Simulation summary

AsBiNiO₅ in P1̄, No. 2, Ag_Ni, 1 out of 4 / r2SCAN+rVV10 (remark: doubtful) / calculated largest eigenvalue gap in the neighborhood of the Fermi level: 1.784 eV
CdSn₃Te₄ in P4/mmm, No. 123, Sb_Sn (site 1 of 2), 1 out of 12 / BEEF-vdW (remark: doubtful) / density of electronic states g(E) within roughly 0.4 eV on either side of the Fermi level: 0.210 states/eV per atom
BaInPt₄ in F4̄3m, No. 216, neutral V_Pt, 24-site supercell / rMS-RPBEl / density of electronic states g(E) within roughly 0.4 eV on either side of the Fermi level: 0.436 states/eV per atom
ordered MoS₀.₅Te₁.₅ in Pmn2₁, No. 31, ultrathin sheet, 1 monolayer / r2SCAN+rVV10 / cleaving energy: 0.35 J/m^2
PrCrO4 in I41/amd, (100) surface, 3.6 Å film / PBEsol / density of electronic states g(E) within roughly 0.2 eV on either side of the Fermi level: 1.346 states/eV per atom / spin polarisation near the Fermi level: 100 % / highest spin magnetic moment among all atomic sites: 1.857 μ_B
AlBaNbO₅ in C2/c, No. 15 / HSE06 / V/N: 14.0 Å³ per atom
Ag₅InSn in P4/mmm, No. 123, Sb_Sn, 1 out of 4 / r²SCAN / density of electronic states g(E) within roughly 0.4 eV on either side of the Fermi level: 0.332 states/eV per atom
MoTi₄ (100) surface in I4/m, No. 87, thickness t = 10.7 Å / r2SCAN+rVV10 / density of electronic states g(E) within roughly 0.2 eV on either side of the Fermi level: 1.484 states/eV per atom